DFT-PBE predicts that the (001) facet of Fe-Co compound Fe2Co3 in I4/mmm (21.3 Å film) has a work function of 4.08 eV. PBE+SOC predicts that a (100) film of NiGe (about 8 Å thick, with Al for the outermost Ge) has a work function of 3.96 eV.